First-principles data

Within r2SCAN+rVV10, one H2 molecule in Si₂₇C₁₈O₄₅H₅₄ model of porous organosilicate glass (SiCOH) with two methyls for every three silicon atoms (saddle point at one cell's diffusion bottleneck, centred 2.85 Å from the closest atom of the pristine glass, with a shortest contact of 2.73 Å (H–H)) (remark: the glass is a bond-switching model; the gas only turns or shifts at the saddle; a lower path may be missing; the top is approximate, as no saddle converged) is found to have a Bader charge of the molecule of 0.00 e, a bond length in the molecule of 0.744 Å, a largest displacement of an atom of the glass of 0.06 Å and a strain energy of the glass of 0.00 eV. Within r2SCAN+rVV10, one Cl2 molecule in densified amorphous SiO₂ network (transition state with closest guest–host pair Cl···O at 2.54 Å, in one cell's bottleneck, bounded by a ring of 9 Si plus 9 O and centred 1.81 Å from the nearest atom of the glass without the guest) (remark: the glass is a bond-switching model; for the intact gas, which may also react with the glass) is found to have a Bader charge of the molecule of 0.00 e, a bond length in the molecule of 1.977 Å, a largest displacement of an atom of the glass of 0.91 Å and a strain energy of the glass of 1.93 eV. One HF molecule in organosilicate glass (SiCOH) with CH2 as a quarter of its bridges (modelled as Si32C16O48H32) (at one cell's lowest site, centred 2.44 Å from the nearest atom of the undisturbed glass, closest contact H to O 1.72 Å, at rest) was studied in r2SCAN+rVV10 (remark: the glass is a bond-switching model), where its Bader charge of the molecule equals -0.04 e, its bond length in the molecule equals 0.953 Å, its largest displacement of an atom of the glass equals 0.07 Å and its strain energy of the glass equals 0.05 eV. One triplet O2 molecule in F-doped silicon oxide (SiOF) with 7 at.% F (amorphous Si₃₆F₈O₆₈ model) (at one cell's bottleneck, in a ring of 7 Si and 7 O atoms, centred 2.06 Å from the nearest atom of the undisturbed glass, closest contact O to O 2.57 Å, at the transition state) was studied in r2SCAN+rVV10 (remark: the glass is a bond-switching model; the search can miss sites where the gas takes an electron or reacts), where its Bader charge of the molecule equals -0.03 e, its share of the free molecule's spin that stays on it equals 0.98, its bond length in the molecule equals 1.226 Å, its largest displacement of an atom of the glass equals 0.55 Å and its strain energy of the glass equals 0.24 eV.